DFT results

Task: estimate the r2SCAN+rVV10 result for the (1-10) surface of CuS2Br6 [P-1].
Answer: γ_surf 0.17 J/m2

Q: What does r2SCAN give for the (101̄0) facet of Zr₃N₂ [#167]?
A: The γ_surf is 2.29 J/m2.

Task: estimate the r2SCAN result for the (001) facet of MnNiSi₂ [#4].
Answer: γ_surf 1.67 J/m2

Task: estimate the r2SCAN result for the (110) facet of pyrochlore holmium stannate.
Answer: γ_surf 2.17 J/m2

Q: What does r2SCAN+rVV10 give for the (213̄1) facet of Ho₃ScO₆ [#148]?
A: The γ_surf is 1.63 J/m2.

Task: estimate the r2SCAN result for the (101̄3) facet of Lu₃P₂Se [#164].
Answer: γ_surf 0.97 J/m2

Q: What does r2SCAN give for the (100) surface of CaHo2ZrN4 [Fmm2]?
A: The γ_surf is 2.26 J/m2.

Q: What does r2SCAN give for the (10-14) surface of YNbNi2Sn2 [R3m] (no spin) (remark: may be polar)?
A: The γ_surf is 1.70 J/m2.

Q: What does r2SCAN+rVV10 give for the (303̄1) facet of LiAsF₆·3H₂O [#186]?
A: The γ_surf is 0.27 J/m2.

Q: What does r2SCAN give for the (113) surface of Ho2ZnSb4 [P-4m2]?
A: The γ_surf is 0.70 J/m2.

Q: What does r2SCAN give for the (101̄0) facet of Ta₄CoC₂ [#194]?
A: The γ_surf is 2.37 J/m2.

Q: What does r2SCAN give for the (111) facet of Li₂SnSe₃ [#9]?
A: The γ_surf is 0.38 J/m2.

Task: estimate the r2SCAN result for the (032) facet of Li₂BeSiS₄ [#7] (remark: perhaps lowered by a distortion).
Answer: γ_surf 0.44 J/m2

Q: What does r2SCAN give for the (112) facet of yttrium nickel borocarbide (YNi₂B₂C) [#139] (spin polarization neglected)?
A: The γ_surf is 1.67 J/m2.

Q: What does r2SCAN give for the (10-14) surface of α-NaFeO2-type SrHfN2 [R-3m]?
A: The γ_surf is 0.81 J/m2.

Q: What does r2SCAN give for the (0001) facet of RbGeIO₆ [#149] (remark: may be polar)?
A: The γ_surf is 1.09 J/m2.

Q: What does r2SCAN give for the (110) facet of O-form phosphorus pentoxide?
A: The γ_surf is 0.94 J/m2.

Task: estimate the r2SCAN result for the (112̄) facet of AsIO₅ [#15].
Answer: γ_surf 0.16 J/m2

Q: What does r2SCAN give for the (101) facet of TiCrAs₂ [#51]?
A: The γ_surf is 1.16 J/m2.

Task: estimate the r2SCAN result for the (111) facet of Cu₂ZnMnTe₄ [#121].
Answer: γ_surf 0.33 J/m2

Q: What does r2SCAN give for the (10-10) surface of V2SiC [P63/mmc]?
A: The γ_surf is 2.05 J/m2.

Task: estimate the r2SCAN+rVV10 result for the (310) facet of CuRh₂Se₄ [#227].
Answer: γ_surf 1.03 J/m2

Q: What does r2SCAN give for the (101̄) facet of Mg₄GeN₄ [#2]?
A: The γ_surf is 1.50 J/m2.

Q: What does r2SCAN give for the (201) facet of Sc₃Zr₂N₄ [#12]?
A: The γ_surf is 1.96 J/m2.

Q: What does r2SCAN+rVV10 give for the (132) facet of Ga₄SnSb₂Te [#82]?
A: The γ_surf is 0.71 J/m2.

Q: What does r2SCAN give for the (01-13) surface of Hf4CN [P-3m1]?
A: The γ_surf is 1.93 J/m2.

Task: estimate the r2SCAN+rVV10 result for the (221̄) facet of In₅PbSb₃Te [#1].
Answer: γ_surf 0.49 J/m2

Task: estimate the r2SCAN result for the (101̄4) facet of calcium magnesium oxide (CaMgO₂) [#166].
Answer: γ_surf 0.80 J/m2

Q: What does r2SCAN give for the (101̄0) facet of InZr₃N₂ [#194]?
A: The γ_surf is 1.57 J/m2.

Task: estimate the r2SCAN+rVV10 result for the (110) facet of Mg₃Ga₂P₄ [#15].
Answer: γ_surf 0.83 J/m2

Q: What does r2SCAN give for the (403̄) facet of Ga₄SiO₈ [#12]?
A: The γ_surf is 1.16 J/m2.

Q: What does r2SCAN give for the (201) facet of Nd₂Mo₄O₁₅ [#2]?
A: The γ_surf is 0.53 J/m2.